{"formula": "amorphous InGaZnO4 (cooled at 3 K/ps)", "case": "Ga atom (bonded to 5 O at 1.83 to 2.10 Å), defect-free, quenched sample 7", "xc": "r²SCAN with semicore states", "remark": "such values missed their lab check; a learned potential made the glass", "⁷¹Ga C_Q [MHz]": -7.3}
{"formula": "antiferrodistortive SrTiO₃", "case": "copper-on-titanium substitution, charge -1, spin 1, about C1 symmetry, nucleus: Ti with 6 O at 1.87 to 2.04 Å, 3.85 Å from the atom with the most spin, mean of 3 alike", "xc": "r²SCAN on HSE06 geometries", "remark": "not checked against measurements; some of the distortion may be the host's own", "e²qQ/h of ⁴⁷Ti [MHz]": 3.53}
{"formula": "NH₂/NH-terminated amorphous Si₃N₄ (4.3 NH₂/nm², 4.3 NH/nm²)", "case": "reaction [C5H7O2]* + HfCp2Me2 → Me* + [C5H7O2]Hf(C5H5)2Me (HfCp2Me2 = bis(cyclopentadienyl)dimethylhafnium) at a full inhibitor layer of acetylacetone (enol) (bound by Hacac + NH2* → C5H7O2* + NH3; 3.4 per nm²), 1.16 nm² surface unit cell, gas-phase pressure of 10 Pa", "xc": "transition-state theory on r²SCAN+rVV10", "remark": "not checked against measurements; from a constrained structure, not a true saddle; its edge-sharing tetrahedra may be unusually reactive; one patch of a glass that a learned potential made; the final products' energy is unknown; the slab has a lower form; with estimated vibrations", "log10(net TOF / s⁻¹) at 150 °C, without competing reactions": -55.9, "log10(net TOF / s⁻¹) at 250 °C, without competing reactions": -45.8, "log10(net TOF / s⁻¹) at 350 °C, without competing reactions": -38.9}
{"formula": "Ru(0001) fully covered with fcc-site H", "case": "C atom (in C11H24N3Zr, which has no bond to the surface; bonded to 3 H and N; C-N 1.44 Å) of reacted ZrCp(NMe2)3 (turned into C11H24N3Zr (with H from the slab, with no bond to the surface)), coverage 0.99 × 10¹⁴ cm⁻²", "xc": "r²SCAN ΔSCF on r²SCAN+rVV10 geometries", "remark": "not checked against measurements; other products may be lower", "initial-state part of the C 1s shift (relative to C bonded to 3 H and N in gaseous ZrCp(NMe2)3, after adding the adsorbate-free surface's work function) [eV]": 1.98}
{"formula": "a-In–Ga–Zn–O with cation ratio In:Ga:Zn = 1:1:2", "case": "Zn atom (with a share of the trapped electrons; neighbours O at 1.93, 2.01 and 2.04 Å; nearest metal Zn at 2.47 Å; 2.51 Å from the defect) at interstitial H (charge -1; as a hydroxyl; nearest metals Ga at 2.3 Å, Zn at 2.4 Å, Zn at 2.5 Å, Ga at 2.6 Å and In at 2.8 Å)", "xc": "HSE06 on r²SCAN geometries", "remark": "such values missed their lab check; a learned potential made the glass; metals trap two of the electrons, and in HSE06 such forms are almost never as stable as charge +1; includes a lasting rearrangement of the glass; the sign means little, as η is near 1", "electric quadrupole interaction constant C_Q(⁶⁷Zn) [MHz]": -21.8, "EFG tensor asymmetry": 0.91}
{"formula": "monoclinic (P21/c) ZrO2 with Al on 9.38% of the cation sites and V on 9.38% of the cation sites", "case": "stress-free, one quasi-random Zr26Al3V3O64 cell", "xc": "LDA", "remark": "not checked against measurements", "mean electronic dielectric constant": 5.49}
{"formula": "aqueous deprotonation reaction [VOF₂(H₂O)₃]⁺ → [VOF₂(OH)(H₂O)₂] + H⁺", "xc": "ωB97M-V/SMD//B3LYP-D4 with 12 explicit outer waters plus a DLPNO-CCSD(T) correction found without them", "remark": "the same calculation in ωB97M-V/SMD missed its lab check; the method's mean absolute error on like measurements is 1.9 log units; a species may have a lower form", "pK_a at 25 °C": 0.4}
{"formula": "Ta(NMe2)5 adsorbed on bare monoclinic HfO2(-111)", "case": "molecularly adsorbed at 0.76 per nm²", "xc": "HSE06-D3//r²SCAN+rVV10", "remark": "not checked against measurements; partly dissociated, with a bond stretched by over 18%", "electronic adsorption energy ΔE_ads, exothermic negative [eV]": -2.80}
{"formula": "Ga-Zn-O in the amorphous phase (Ga:Zn at. ratio 1:2)", "case": "Zn atom (bonded to 4 O; 3.51 Å from the defect) at an O vacancy holding one H (charge -1; as H on metal; the missing O was bonded to 2 Ga and 1 Zn; nearest metals Zn at 1.6 Å, Ga at 1.8 Å, Zn at 3.0 Å, Ga at 3.2 Å and Zn at 3.3 Å)", "xc": "r2SCAN", "remark": "not checked against measurements; a learned potential made the glass; metals trap two of the electrons, and in HSE06 such forms are almost never as stable as charge +1; without the cell's charged background, about 0.2 eV higher per unit of positive charge; with the core hole its sign may differ", "Zn 1s XPS binding energy shift (initial-state approximation) referenced to the mean of all Zn sites in the defect-free film [eV]": 0.27, "initial-state zinc 1s core-electron binding energy minus that of the same atom without the defect [eV]": -0.42}
{"formula": "amorphous Ga-Zn oxide (Ga:Zn = 1:1)", "case": "Zn atom (bonded to 4 O; 2.59 Å from the defect) at interstitial H (charge -1; as a hydroxyl; nearest metals Zn at 2.5 Å, Ga at 2.6 Å, Zn at 2.6 Å, Zn at 2.6 Å and Zn at 2.6 Å)", "xc": "HSE06 on r²SCAN geometries", "remark": "such values missed their lab check; a learned potential made the glass; it may ionize in a larger cell; metals trap two of the electrons, and in HSE06 such forms are almost never as stable as charge +1; includes a lasting rearrangement of the glass", "electric quadrupole interaction constant C_Q(⁶⁷Zn) [MHz]": -26.0}
{"formula": "surface-bound Mo(c-C(CHCH₃)CHCHCHCHCH) on Mo (110)", "xc": "rev-vdW-DF2", "remark": "this method missed its lab check", "formation energy with Mo(s), CH₄(g) and H₂(g) as reference states [eV]": 6.13}
{"formula": "interstitially B-doped (110) twin boundary in MnP-type NiSi", "case": "solute coverage of 2.94 nm⁻²", "xc": "r2SCAN", "minimum B-Si distance [Å]": 2.01, "minimum B-Ni distance [Å]": 2.03, "Bader-analysis charge state of the boron solute (negative = electrons gained) [e]": -1.26, "change in grain boundary normal expansion with respect to the clean boundary [Å]": 0.31}